An O atom (neighbours Ga at 1.91 Å (which has 3 O), Zn at 1.99 Å (4 O), Zn at 2.06 Å (5 O), Zn at 2.12 Å (5 O); 2.01 Å from the defect) at an O vacancy (charge +1; the missing O was bonded to 2 In and 1 Ga; nearest metals Ga at 1.3 Å, In at 2.3 Å, In at 3.0 Å, Zn at 3.1 Å and Zn at 3.6 Å) in a-InGaZnO4 cooled at a rate of 270 × 10¹² K/s was studied in r2SCAN meta-GGA (remark: a learned potential made the glass; it may ionize in a larger cell; this form is never the stable one in HSE06), where its s contribution to the local spin moment in the PAW sphere equals 0.008 electrons and its np↑ − np↓ within the atomic PAW sphere equals 0.061 electrons.